First-principles data

1. amorphous InGaZnO₄, O atom (neighbours Ga at 1.79 Å (which has 4 O), Zn at 1.98 Å (3 O), In at 2.11 Å (6 O); 3.61 Å from the defect) at an O vacancy holding one H (charge -1; as H on metal; the missing O was bonded to 1 In, 1 Ga and 2 Zn; nearest metals Ga at 2.0 Å, In at 2.1 Å, Zn at 2.3 Å, Zn at 2.4 Å and In at 3.6 Å): LAK ΔSCF on r²SCAN geometries (remark: not checked against measurements; a learned potential made the glass; it may ionize in a larger cell; metals trap two of the electrons, and in HSE06 such forms are almost never as stable as charge +1; without the cell's charged background, about 0.2 eV higher per unit of positive charge) O 1s core-level binding energy shift relative to the O average in the defect-free film -0.78 eV
2. low-cristobalite SiO₂ (101) facet terminated by single silanols at 4.9/nm², O atom (in AlCl3HHfO2; bonded to H and Al; accepting an H bond from O) of the adsorbed product of the step Al-O-H* + HfCl4 → Al-O-HfCl3* + HCl (earlier: AlMe3 monomer binds at O-H and loses Me as CH4, then H2O replaces the grafted group's Me with OH, releasing CH4 (twice)), at a coverage of 0.61/nm²: r²SCAN ΔSCF on r²SCAN+rVV10 geometries (remark: not checked against measurements; the product may have lower forms) O 1s binding energy shift relative to O bonded to 2 H in gas-phase H₂O -2.08 eV, O 1s CLS in the initial-state approximation, relative to O bonded to 2 H in an isolated H₂O molecule -0.15 eV, final-state term of ΔBE(O 1s) vs. gas-phase H₂O (reference O bonded to 2 H) -1.93 eV
3. amorphous oxide with a metal composition of In:Ga:Zn = 1:3:6, O atom (neighbours Ga at 1.84 Å (which has 4 O), Ga at 1.96 Å (3 O), Zn at 2.08 Å (4 O), Zn at 2.14 Å (5 O); 3.02 Å from the defect) at an O vacancy holding two H (charge 0; as two H on metals; the missing O was bonded to 1 Ga and 3 Zn; nearest metals Zn at 2.0 Å, Zn at 2.1 Å, Ga at 2.6 Å, Zn at 2.8 Å and Zn at 3.3 Å): r²SCAN ΔSCF (remark: not checked against measurements; a learned potential made the glass) O 1s core-level binding energy shift relative to the O average in the defect-free film 0.64 eV
4. O-covered Mo(110) (0.50 ML, threefold sites, 2×1), O atom (bonded to Mo, and to 2 Mo of the surface) of intact adsorbed MoO2Cl2, at a coverage of 0.89/nm²: r²SCAN ΔSCF on r²SCAN+rVV10 geometries (remark: not checked against measurements; partly dissociated, with a bond stretched by over 18%) ΔE_B(O 1s) relative to Mo-bonded O in MoO₂Cl₂ gas with the surface's pre-adsorption work function added -2.62 eV, initial-state O 1s chemical shift referenced to Mo-bonded O in the free MoO₂Cl₂ molecule, after adding the surface's pre-adsorption work function 0.30 eV, final-state contribution to the O 1s core-level shift relative to O bonded to Mo in gas-phase MoO₂Cl₂, with the work function of the adsorbate-free surface added -2.92 eV
5. bare (0001)-oriented ruthenium surface, O atom (in ClMoO; bonded to Mo, and to Ru of the surface) of reacted MoOCl4 (split into ClMoO (on Ru) and 3 × Cl (on Ru)), at a coverage of 0.99/nm²: r²SCAN ΔSCF on r²SCAN+rVV10 geometries (remark: not checked against measurements; other products may be lower) ΔE_B(O 1s) relative to Mo-bonded O in MoOCl₄ gas with the surface's pre-adsorption work function added -4.30 eV, initial-state O 1s chemical shift referenced to Mo-bonded O in the free MoOCl₄ molecule, after adding the surface's pre-adsorption work function -1.61 eV, final-state contribution to the O 1s core-level shift relative to O bonded to Mo in gas-phase MoOCl₄, with the work function of the adsorbate-free surface added -2.69 eV
6. monolayer MoS₂ capped with amorphous HfO₂, O atom (bonded to 1 H at 1.01 Å and 3 Hf at 2.23 to 2.28 Å; bonded to the added H; 3.7 Å into the amorphous HfO2 from the interface) at interstitial H (charge +1; 3.7 Å into the amorphous HfO2 from the interface) in a stack: r²SCAN ΔSCF on HSE06+D3(BJ) geometries (remark: atoms' shifts narrowly missed their lab check; one small model of the interface) ΔBE(O 1s) vs. the interior mean of defect-free amorphous HfO₂ 1.21 eV